Q: What does PET-OMAD-S (machine-learned potential) give for PdAu4 (I4/m)?
A: The arithmetic mean of the Voigt and Reuss shear moduli is 31.17 GPa, the polycrystalline Young's modulus (Hill) is 88.19 GPa, the C11 is 206.5 GPa, the C12 is 151.0 GPa, the C13 is 158.3 GPa and the C33 is 197.9 GPa.

Q: What does HSE06 hybrid DFT give for the FePt3Cu2 (010) surface (Cmmm) (11.7 Å thin film) (remark: doubtful: it includes the strain energy of another functional's geometry)?
A: The specific surface energy is 2.0 J/m^2.

Task: estimate the mBEEF result for a neutral Th vacancy in RaThN2 (P63/mmc) (32-atom cell).
Answer: net spin magnetisation per cell 4 Bohr magnetons and maximum local spin moment 0.410 Bohr magnetons

Q: What does DFT (PBEsol) give for the neutral point defect Nb_V in Nb3WVC5 (R3m) (calculated in a cell of 40 atoms)?
A: The density of states N(E) averaged over approximately EF ± 0.4 eV is 0.417 states/eV per atom.

Task: estimate the HSE06 hybrid DFT result for the neutral point defect V_Si in a sheet of SiS (silicon(II) sulfide) (supercell of 48 atoms, under silicon-rich conditions) (remark: doubtful: it includes the strain energy of another functional's geometry).
Answer: defect formation energy 2.0 eV

Q: What does DFT-LDA give for the (110) surface of CdCN2 (cadmium carbodiimide) (I-42d) (13.8 Å thin film) (remark: doubtful: it includes the strain energy of another functional's geometry)?
A: The specific surface energy is 0.3 J/m^2.

Q: What does r2SCAN+D3(BJ) give for a sheet of 1T-hafnium(IV) telluride (1 ML)?
A: The density of states N(E) averaged over approximately EF ± 0.2 eV is 0.185 states/eV per atom.

Task: estimate the r2SCAN meta-GGA result for the neutral point defect V_Sn (next to 2 Ge and 2 Si) in Sn3Ge4Si5 (Cm) (calculated in a cell of 24 atoms).
Answer: mean outward relaxation of the nearest neighbours around the defect -0.791 Å and largest host-atom relaxation distance 2.650 Å

Q: What does r2SCAN meta-GGA give for GeSi4C2 (Cm)?
A: The density of states N(E) averaged over approximately EF ± 0.4 eV is 0.164 states/eV per atom.

Task: estimate the HSE06 hybrid DFT result for the (001) surface of TiSiO4 (titanium orthosilicate) (P-421m) (17.1 Å thin film).
Answer: electron affinity (EA) 2.6 eV

Q: What does r2SCAN meta-GGA give for V3CrPt12 (Im-3m)?
A: The B0 is 249 GPa.

Task: estimate the r2SCAN+D3(BJ) result for the melilite-type Be2Y2SiO7 (100) surface (7.3 Å thin film).
Answer: electron affinity (EA) 1.2 eV

Q: What does HSE06 hybrid DFT give for Pb3S2Se (Cm)?
A: The calculated largest gap near EF is 0.919 eV and the calculated gap between the highest occupied and lowest unoccupied levels is 0.919 eV.

Task: estimate the AM05 result for the point defect Sb_Sn in Sn2Si5Ge7 (I-4m2) (on 1 of 4 sublattice sites).
Answer: calculated gap between the highest occupied and lowest unoccupied levels 0.000 eV

Task: estimate the r2SCAN meta-GGA result for V2WSi3Ge3 (C2).
Answer: mean interatomic distance between silicon and its 10 nearest neighbouring atoms 2.642 Å and mean interatomic distance between germanium and its 10 nearest neighbouring atoms 2.644 Å

Q: What does DFT (PBEsol) give for La2Co2GeSi (P4mm)?
A: The atomic volume is 19 A^3/atom.

Q: What does PET-OMAD-S (machine-learned potential) give for Zr5Ru (P4/mmm)?
A: The formation enthalpy is -0.2 eV/atom.

Task: estimate the HSE06 hybrid DFT result for the BaHfWN4 (100) surface (P21/m) (10.8 Å thin film).
Answer: calculated lowest direct bandgap 2.362 eV

Q: What does HSE06 hybrid DFT give for the La6IrSn2 (10-10) surface (P-62m) (7.3 Å thin film)?
A: The density of states N(E) averaged over approximately EF ± 0.2 eV is 0.825 states/eV per atom.

Task: estimate the BLYP result for Cu4SiGeTe6 (Cm).
Answer: density of states N(E) averaged over approximately EF ± 0.4 eV 0.358 states/eV per atom and enthalpy of mixing ΔH_mix from the Imm2 end members Cu2GeTe3 and Cu2SiTe3 -1.430 meV atom⁻¹

Task: estimate the DFT (PBEsol) result for Ca10H10BrCl19 (P1).
Answer: unit-cell parameter a 10.77 Å, unit cell dimension b 10.91 Å and lattice constant c 10.94 Å

Q: What does DFT (PBEsol) give for Ti2NbCo3 (Imma)?
A: The B0 is 207 GPa.

Q: What does r2SCAN+SOC give for Ca3Pd2Ga3Ge (P-62m) (remark: doubtful: it includes the strain energy of another functional's geometry)?
A: The formation enthalpy is -0.6 eV/atom.

Q: What does TM give for a (100) film of Pt4In (approx. thickness: 9 Å, orientation: {310} (parent cubic basis), substitution: Ir for outermost Pt)?
A: The WF is 4.9 eV.

Task: estimate the HISS+SOC result for a (001) film of ScNbGe (≈7-Å-thick layer, indices in the ordered crystal's lattice basis).
Answer: density of states N(E) averaged over approximately EF ± 0.2 eV 0.512 states/eV per atom

Q: What does r2SCAN meta-GGA give for the point defect N_O in CaLa2O4 (Fd-3m) (on 1 of 32 sublattice sites)?
A: The net spin magnetisation per cell is 1 Bohr magnetons.

Q: What does HSE06 hybrid DFT give for Ti5As3 (P63/mcm)?
A: The density of states N(E) averaged over approximately EF ± 0.4 eV is 0.658 states/eV per atom.

Task: estimate the r2SCAN meta-GGA result for a (001) film of TiSe2 (titanium(IV) selenide) (thickness ~8 Å, S replacing the outermost Se atoms).
Answer: IP 5.7 eV

Q: What does BEEF-vdW give for the neutral point defect V_Hf (site 1 of 3) in MgHf3Pd4 (P4/mmm) (calculated in a cell of 32 atoms)?
A: The density of states N(E) averaged over approximately EF ± 0.4 eV is 0.716 states/eV per atom.

Task: estimate the DFT (PBEsol) result for a (10-10) film of Sc2Co3Al (≈9-Å-thick layer with the outermost Co substituted by Ir, indices in the ordered crystal's lattice basis).
Answer: density of states N(E) averaged over approximately EF ± 0.2 eV 1.108 states/eV per atom, electron spin polarization in an energy window around EF -20.81 % and maximum local spin moment 0.401 Bohr magnetons

Q: What does HSE06 hybrid DFT give for a (101) film of EuRu2As2 (thickness ~8 Å, Sb replacing the outermost As atoms)?
A: The magnetic moment per atom is 1.5 μ_B/atom.

Q: What does r2SCAN+D3(BJ)+SOC give for the Mg2YAs2 (10-11) surface (P-3m1) (13.1 Å thin film)?
A: The density of states N(E) averaged over approximately EF ± 0.2 eV is 0.330 states/eV per atom.